First-principles data

β-europium orthosilicate by DFT (r2SCAN) => crystal elongation from the Wulff construction 1.023, Wulff shape flatness 1.01, Wulff area fraction of the main facet family 28 %, Wulff-shape surface energy Σγ_hkl A_hkl/ΣA_hkl 0.81 J/m2, 5 nm particle formation energy -3.140 eV/atom, particle sphericity from the Wulff construction 0.93